HSEsol run on La2InGe (Amm2, orthorhombic), (010) slab, 9.2 Å thick (remark: doubtful: it includes the strain energy of another functional's geometry) finished: surface formation energy = 1.16 J/m2
r²SCAN+rVV10 run on La8AgSn2 (C2/m) finished: enthalpy of formation = -0.42 eV per atom
rVV10 run on CaS2C2O6F6 (R-3, rhombohedral) finished: enthalpy of formation = -1.76 eV per atom
DFT (PBEsol) run on Sr3Mg2Al4 (C2/m, monoclinic), (010) slab, 4.8 Å thick finished: work function = 2.49 eV
r²SCAN-L run on ScPt5P (P4/mmm, tetragonal) finished: near-Fermi-level density of states (DOS, window half-width ≈ 0.4 eV) = 0.237 states/eV per atom
HSE06 hybrid DFT run on Y3Te2S2 (C2/m, monoclinic), (001) slab, 14.4 Å thick (remark: doubtful: it includes the strain energy of another functional's geometry) finished: surface formation energy = 0.35 J/m2
DFT (PBEsol) run on In2AlN3 (Cm, monoclinic), neutral In vacancy (VIn) (site 3 of 4), 36-atom supercell, elemental reference states finished: E_form = 6.22 eV
HISS run on Ni3Ge4 (C2/m, monoclinic), (001) slab, 4.7 Å thick finished: near-Fermi-level density of states (DOS, window half-width ≈ 0.2 eV) = 0.468 states/eV per atom
HSEsol run on Hf2B3 (Cmcm), (100) surface, 6.9 Å film finished: work function = 4.65 eV
r2SCAN meta-GGA run on CdHg5S2Te4 (P3m1, trigonal) finished: lattice constant a = 4.501 Å, c-axis length = 22.05 Å
r2SCAN meta-GGA run on Mg2La3In (C2/m, monoclinic), Cd on the In site (CdIn), 1 of 4 replaced finished: energy of substitution = 0.59 eV
PET-MAD-S 1.6 (machine-learned potential) run on Ca4Au3Sb (I4/mmm, tetragonal), neutral Sb vacancy (VSb), 32-atom supercell, elemental reference states finished: E_form = 2.39 eV
PBEsol+D3(BJ) run on Bi2O2Se (I4/mmm, tetragonal), Ga on the Bi site (GaBi), 10% Ga doping finished: theoretical width of the largest electronic gap close to EF = 0.591 eV, theoretical energy separation between the highest filled and lowest empty states = 0.591 eV
DFT (PBEsol) run on HfSn4SSe9, Al on the Sn site (AlSn) (site 2 of 4) in a sheet, 25% Al doping finished: work function = 5.97 eV
HSE06 hybrid DFT run on HgZn4S3Te2 (R3m, rhombohedral), (11-20) slab, 4.1 Å thick finished: E_vac − E_CBM = 3.16 eV
r2SCAN meta-GGA run on CsPdBr3 (C2/c), (110) surface, 6.3 Å film finished: mean nearest-neighbour distance = 2.692 Å, slab thickness d between the centres of the outermost atoms = 4.496 Å, minimum atomic pair distance r_min = 2.454 Å